Calculated properties

ruthenium(IV) oxide in I4₁/amd, No. 141 / DFT (PBE) / ΔEf -0.9 eV atom⁻¹; vs experimental value: RuO2 (P42/mnm): formation enthalpy -304.6 kJ/mol (298 K)
zinc blende SiGe, external pressure of 2 GPa / GFN1-xTB (tight binding) / enthalpy relative to the wurtzite phase -13.21 meV per atom
cubic double perovskite Cs₂InSbBr₆ / DFT (PBE) / V/N 40 Å³/atom
Cd₄S₃Se in P3m1, No. 156 / PET-OMAD-S+D3(BJ) (machine-learned potential) / V/N 25 Å³/atom
Hf₃Ge₂ in P4/mbm, No. 127 / MS2 (remark: doubtful: it includes the strain energy of another functional's geometry) / ΔEf -0.8 eV atom⁻¹
diamond cubic Si in Fd-3m / DFT (PBEsol) / modulus of rigidity (Hill average) 61.62 GPa / E_Hill 151.6 GPa / second-order elastic constant C11 156.4 GPa / second-order elastic constant C12 62.39 GPa / second-order elastic constant C44 73.83 GPa; vs experimental value: shear modulus 67 GPa (diamond, 298 K, in the (111) plane), Young's modulus 161 GPa (polycrystal, polysilicon), C11 167 GPa, C12 63.93 GPa (diamond, 293 K), C44 79.56 GPa (cubic, single crystal)
scandium arsenate in I4̄, No. 82 / DFT (PBEsol) / lowest optical phonon frequency at Γ (imaginary shown as negative) 63.73 cm^-1 / mean electronic dielectric constant ε∞ 2.438 / long-wavelength refractive index n∞ averaged over polarisation directions 1.561 / Δn (ne − no) 0.005
Ga₃AlN₂As₂ in P3m1, No. 156, external pressure of 10 GPa / r²SCAN+D3(BJ) / calculated energy gap 0.0 eV